| formula | symmetry | case | theory | remark | result |
|---|---|---|---|---|---|
| Pca2_1 ZrO2:(Y,Gd) with 3.12% Y and 3.12% Gd on the cation sublattice and 1.56% charge-compensating V_O on the O sublattice | - | zero stress, one Zr30YGdO63 special quasirandom structure (SQS) | DFT-r2SCAN | - | mean static permittivity (at fixed strain) 26.1; static permittivity along the long axis a (at fixed strain) 21.8; static permittivity along b (at fixed strain) 27.5; static permittivity along the polar axis c (at fixed strain) 29.1 |
| zinc-blende GaP | F-43m | O on P's site next to Si on Ga's site, charge -1, spin 1/2, about C1 symmetry | r²SCAN on HSE06 geometries | this charge is never the stable one | net spin on all the Ga atoms 0.58 electrons; net spin on all the O atoms 0.03 electrons; net spin on all the P atoms 0.39 electrons; net spin on all the Si atoms 0.01 electrons |
| PtAl2 | Fm-3m, No. 225 | Ir incorporated on the Pt sublattice | RPBE on r²SCAN geometries | not checked against measurements | solution energy (against bulk Ir and bulk Pt) 0.54 eV |
| InGaZnO4 | P2/m, No. 10 | O vacancy, Ga and Zn ordered in rows, charge +1, spin 1/2, on the O site with 3 In and 1 Zn at a mean 2.12 Å, about Cs symmetry, nucleus: In with 5 O at 2.12 to 2.20 Å, with the most spin | DFT-HSE06 | this charge is never the stable one; the isotropic part lacks core polarization | principal ¹¹⁵In hyperfine value (smallest in size) 1013 MHz; principal ¹¹⁵In hyperfine value (middle in size) 1014 MHz; principal ¹¹⁵In hyperfine value (largest in size) 1106 MHz |